Q: What does r²SCAN with semicore states give for a Zn atom (bonded to 4 O at 1.99 to 2.03 Å) in InGaZnO<sub>4</sub> in the amorphous phase (defect-free, melt-quenched sample 7) (remark: such values missed their lab check; a learned potential made the glass)?
A: The quadrupole coupling C_Q of ⁶⁷Zn is -14.0 MHz.